Computed values

Compound & System & Theory & Remark & ΔE vs. bulk rutile (P42/mnm) + free HF at 0 K [meV per cation] & Bulk energy of the corresponding polymorph with respect to rutile (P42/mnm) [meV per cation] \\
\hline
freestanding anatase-phase (I41/amd) TiO$_{2}$ nanosheet with (100) faces and 8 cation layers & 2×1 cell, with 4 HF taken up on each face per 72 Å² cell & PBEsol on r2SCAN+rVV10 geometries & not checked against measurements; these methods wrongly put other TiO2 phases below rutile & -188.1 & -63.4 \\